First-principles data

- (10-14) surface of CoCl2 with one extra CoCl2 unit, reaction Co(NMe3)2* + 2 Cl* → CoCl2(NMe3)2(g) at the added Co atom (originally bonded to 4 Cl), A = 1.49 nm² per surface cell: RPBE//r2SCAN+rVV10 (remark: not checked against measurements; its electronic state is in doubt) energy to desorb the etch product -0.22 eV
- fluorinated m-HfO2(-111) with 18.3 F/nm², reaction Hf(NMe2)2* + 2 F* → Hf vacancy + HfF2(NMe2)2(g) at a top Hf atom (originally bonded to 6 F; already out on the surface, 6.3 Å from its lattice site), rebuilt surface, 1.31 nm² simulation cell: ωB97M-V//r2SCAN+rVV10 (remark: not checked against measurements; includes a rearrangement of the surface; the surface has many rebuilt forms, and lower ones may exist; the surface is metastable, as it has a lower form) energy to desorb the etch product 3.11 eV
- MgF2(110) slab, reaction Mg(SCH3)* + F* → Mg vacancy + MgF(SCH3)(g) at a top Mg atom (originally bonded to 5 F), A = 1.58 nm² per surface cell: HSE06-D3(BJ)//r2SCAN+rVV10 (remark: not checked against measurements) energy to desorb the etch product 5.43 eV
- InF3(01-12), reaction In(SCH3)2* + F* → In vacancy + InF(SCH3)2(g) at a top In atom (originally bonded to 6 F), 1.17 nm² cell: ωB97M-V//r2SCAN+rVV10 (remark: not checked against measurements) energy to desorb the etch product 4.26 eV